Calculations on Pd3Al intermetallic (space group #221) with DFT-PBEsol yield a mean density of states in a window of roughly ±0.4 eV centred on E_F of 0.714 states/eV per atom.
With MACE-MPA-0 (machine-learned potential), we obtain for Ba2CuAu4Sb3 (barium copper gold antimonide) (space group #115) a mean atomic volume of 26 Å^3/atom.
Calculations on orthorhombic FeSi2 with PBEsol+DMFT yield a largest local d moment surviving at long times in the paramagnet of 0.044 μB and a largest instantaneous d-shell magnetic moment of 1.553 μB.
Calculations on Ti3CrCN3 (space group #160) with BEEF-vdW yield a mean density of states in a window of roughly ±0.4 eV centred on E_F of 0.348 states/eV per atom, a spin polarization ratio near the Fermi energy of -9.04 % and a maximum local spin moment of 2.267 μB.